Simulation summary

crystal, symmetry, method, ΔHf [eV/atom]
TiPt₃Cu₂, Cmmm, r²SCAN, -0.62
Cr₃GeN, Cmcm, r²SCAN, -0.33
CsHfS₃, C2/c, r2SCAN+rVV10, -1.61
Cs3Pm2TmTe6, C2/m, r2SCAN+rVV10, -1.66
CaAl₄, I4/mmm, r²SCAN, -0.22
BaV₁₂S₁₆, Cm, r²SCAN, -1.38
Y₂NiGeO₆, P2₁/c, r2SCAN+U, -2.86
Rb₂LiNpCl₆, Fm-3m, r2SCAN+rVV10, -2.34
RhNb₅Te₁₂, C2/m, r2SCAN+rVV10, -0.48
Ra₂Cu(OH)₆, P2₁/c, r²SCAN, -1.58
Mg₃Si₂, P4₃2₁2, r²SCAN, -0.01
Cs₃Sr₂PuO₆, C2/m, r2SCAN+U, -2.55